Zr2Ni2Sn [P4/mbm] by PBEsol (remark: not checked against measurements; the lattice has imaginary phonons at 295 K in one or more functionals) -> Fermi surface area (both spin channels included) 19.4 Å⁻², mean Fermi velocity vF 4.19 ×10⁵ m/s, g(EF), electronic density of states per atom at the Fermi level 0.535 states/(eV atom)
Li2AgIn [#216] by r2SCAN (remark: not checked against measurements) -> Fermi surface area (both spin channels included) 31.2 Å⁻², mean Fermi velocity vF 11.3 ×10⁵ m/s, g(EF), electronic density of states per atom at the Fermi level 0.309 states/(eV atom)